Computed values

Crystal, System, Theory, Remark, C–O stretching force constant for the nearest O atom [eV/Å²], k_stretch(C–Zn) for the 2 nearest Zn atoms [eV/Å²]
wurtzite OZn, "C at an interstitial site (C(i)), defect charge +1, spin magnetic moment 1 μB", r2SCAN, "rough, as an atom is too loosely held to be harmonic", 71.4, 4.6